crystal, system, functional, remark, intensity-weighted average harmonic wavenumber [1/cm], harmonic frequency ω of the deuterated analog (D for H) [1/cm]
"hydroxylated α-cristobalite SiO2(101) (single silanols, 4.9 OH/nm²)", "band of the Si-O stretch of OH bonded to Si (mixed with the bend of OH bonded to Si; motion of the slab's own bonds; 5 modes per cell) at the reacting site before the step O-H* + Hf(NEtMe)4 → O-Hf(NEtMe)3* + HNEtMe, in-plane cell area of 1.6 nm²", r2SCAN+rVV10, such values missed their lab check in r2SCAN+rVV10, 915, 873